Ag4Zn5, film, in (100) orientation,, parent-cubic {110} orientation, thickness of about 8 Å, with replacement of the outermost silver by gold by DFT-HSE06 => near-Fermi-level density of states (DOS, window half-width ≈ 0.2 eV) 0.287 states/eV per atom
MgCd4Se5(100) [I-4], d_slab = 9.6 Å by DFT-HSE06 => theoretical band gap E_g 1.66 eV
Hf3Co4Ge2Si2 [Immm], neutral Ge on the Co site (Ge(Co)), 33-atom supercell by DFT-HSE06 => near-Fermi-level density of states (DOS, window half-width ≈ 0.4 eV) 0.297 states/eV per atom
Rb2K2Mg4Bi3Sb [I4mm] by DFT-HSE06 (remark: doubtful: it includes the strain energy of another functional's geometry) => E_mix (ref. RbKMg2Bi2 and RbKMg2Sb2, both P4mm) 1.272 meV atom⁻¹
RbScHgF6 [P312], substitutional O impurity at the F site (O(F)), 16.7% O doping by DFT-HSE06 (remark: doubtful) => cell parameter a 5.957 Å, cell parameter along the c axis 5.838 Å
yttrium titanium oxysulfide(101) [I4/mmm], d_slab = 3.7 Å by DFT-r2SCAN => surface energy γ 0.77 J m⁻²
CaMnF6 [Fm-3m] by MS-B86bl (remark: doubtful) => average electron effective mass 5.80 m_0
Ti4InBiN2(11-20) [P-6m2], d_slab = 4.8 Å by DFT-r2SCAN => mean nearest-neighbour (NN) spacing 2.222 Å, z_max − z_min of the slab's atomic positions 4.403 Å, minimum interatomic distance 1.959 Å
CaZnSn [F-43m], neutral Ca on the Sn site (Ca(Sn)), 24-atom supercell by r²SCAN+SOC => near-Fermi-level density of states (DOS, window half-width ≈ 0.4 eV) 0.277 states/eV per atom
Ac2MnNiO6 [C2/m] by DFT-PBEsol => theoretical largest energy gap near the Fermi level 0.455 eV, theoretical energy gap between occupied and unoccupied states 0.455 eV
In2Al2PSb3 [Pm], substitutional Sn impurity at the Sb site (Sn(Sb)) (site 1 of 3), substituted fraction x = 1/12 by DFT-HSE06 (remark: doubtful) => energy of substitution 1.02 eV
TiCoAl [Cmcm], neutral vacancy on the Al sublattice (V(Al)), 36-atom supercell by r²SCAN+rVV10 => near-Fermi-level density of states (DOS, window half-width ≈ 0.4 eV) 0.764 states/eV per atom
Ga2AlNP2 [Cm], substitutional In impurity at the Ga site (In(Ga)) (site 1 of 4), substituted fraction x = 1/12 by DFT-r2SCAN => energy of substitution 0.22 eV
K2Li2HfSe4 [C2/m], neutral Li vacancy, 27-atom cell, from the pure elements by DFT (LDA) (remark: doubtful: it includes the strain energy of another functional's geometry) => formation energy E_f 2.98 eV
Pt2CuIn [P4/mmm] by PET-OMat-S (machine-learned potential) => bulk modulus B 166 GPa
Mg2CdHgZn2Te6 [C2] by AM05 => formation energy per atom -0.44 eV per atom
Pd4Si [P4/nbm], (100) surface, 11.0 Å film by optB86b-vdW => WF 4.60 eV
Ta3W5C3N5 [Pm] by r²SCAN+SOC => near-Fermi-level density of states (DOS, window half-width ≈ 0.4 eV) 0.407 states/eV per atom
Zr4N3O [Cmmm] by DFT-r2SCAN => formation energy per atom -2.12 eV per atom
Hf6ZrTi2(10-10) [P6/mmm], d_slab = 8.4 Å by HSEsol (remark: doubtful: it includes the strain energy of another functional's geometry) => surface energy γ 2.25 J m⁻²
Nb2CuAl3 [P63/mmc] by optB88-vdW => near-Fermi-level density of states (DOS, window half-width ≈ 0.4 eV) 0.375 states/eV per atom
Ta2GaC [R3m], substitutional Zn impurity at the Ga site (Zn(Ga)), 25% Zn doping by rSCAN => near-Fermi-level density of states (DOS, window half-width ≈ 0.4 eV) 0.294 states/eV per atom
Sr2MgAu4Si3 [P-4m2], neutral Au self-interstitial (Au(i)), relative to the pure elements, supercell of 40 atoms by PET-OMat-S (machine-learned potential) => formation energy E_f 1.14 eV
V6RhGa [Pm-3], Ag substituting for Rh, 1 in 4 by TM => near-Fermi-level density of states (DOS, window half-width ≈ 0.4 eV) 1.164 states/eV per atom
Ruddlesden-Popper distrontium titanate(001) [I4/mmm], d_slab = 18.8 Å by DFT-PBEsol => VBM depth below vacuum 4.07 eV
Sc3RhAl3Si2 [P-62m] by SevenNet-l3i5 (machine-learned potential) => C44 56.21 GPa, Hill-averaged Poisson ratio 0.326, polycrystalline longitudinal elastic wave velocity v_l 6.475 km/s, transverse wave speed c_T in a polycrystalline solid 3.289 km/s, θ_D from the mean sound velocity 425.7 K
SrZn2(10-10) [P63/mmc], d_slab = 10.0 Å by SOGGA => near-Fermi-level density of states (DOS, window half-width ≈ 0.2 eV) 0.648 states/eV per atom
Be2AsN3 [Cmc21] by PET-OMat-S (machine-learned potential) => formation energy per atom -0.59 eV per atom
GaAlAsSb [P3m1], neutral Al on the As site (Al(As)), 36-atom supercell by DFT-r2SCAN => average outward displacement of the defect's nearest neighbors 0.020 Å, largest host-atom relaxation distance 0.111 Å
BaPd2Al5(100) [Immm], d_slab = 10.4 Å by DFT-r2SCAN => surface energy γ 1.17 J m⁻²
Zr4O [Pm-3m], neutral vacancy on the Zr sublattice (V(Zr)) (14-fold site), 40-atom supercell by optB86b-vdW => near-Fermi-level density of states (DOS, window half-width ≈ 0.4 eV) 0.875 states/eV per atom
Ac2NOCl [P3m1], neutral N self-interstitial (N(i)), 30-atom supercell by GAM => total spin moment per cell 1 μB, maximum local spin moment 0.295 μB